{"formula": "Co(110) [Fm-3m] on SrAs(10-10) [P-62m]", "xc": "r²SCAN+rVV10", "remark": "this method failed a lab check: work of separation", "ideal work of separation [J m-2]": 2.22}